1. orthorhombic Ta2O5 (Pmmn, #59), (001) plane strained biaxially by +0.75%: DFT (PBEsol) longest Ta–X distance (X = first-shell neighbor) 2.211 Å, εzz (z normal to the (001) plane) -0.113 %
2. TaNbO5 (Pm), at 12 GPa: DFT-LDA (remark: doubtful) longest Ta–X distance (X = first-shell neighbor) 2.053 Å
3. orthorhombic TaAlO4 (Cmc2_1, #36), (001) plane strained biaxially by +1.5%: DFT (PBEsol) longest Ta–X distance (X = first-shell neighbor) 2.030 Å, εzz (z normal to the (001) plane) -1.665 %